Task: estimate the HSE06 result for V_O near the a-La2O3/a-HfO2 interface (site in the amorphous HfO2 film, 3.2 Å off interface 2, CN = 3 (Hf)) (remark: one site in one model; a metastable level; this method missed its lab check).
Answer: E(+1/0) − E_V, with E_V of amorphous La2O3 3.45 eV, thermodynamic transition level (+1/0), energy below the conduction band minimum of amorphous La2O3 1.27 eV, E(+1/0) − E_V, with E_V of amorphous HfO2 4.20 eV and thermodynamic transition level (+1/0), energy below the conduction band minimum of amorphous HfO2 1.36 eV